Cs3Ag3AsP (space group R3m) was studied in PBEsol, where its E$_{form}$ equals -0.33 eV atom⁻¹.

Within LDA, Ta5Se4 (space group I4/m) (remark: doubtful: it includes the strain energy of another functional's geometry) is found to have an E$_{form}$ of -0.55 eV atom⁻¹.

Within HSE06, a free-standing 2D crystal of W$_{4}$NbS$_{8}$Se$_{2}$ (space group #8) (layer count 1) (remark: doubtful: it includes the strain energy of another functional's geometry) is found to have an E$_{form}$ of -0.89 eV atom⁻¹.

Within PET-OMat-S+D3(BJ) (machine-learned potential), SnCu$_{2}$Cl$_{6}$ (space group #148) is found to have an E$_{form}$ of -0.95 eV atom⁻¹.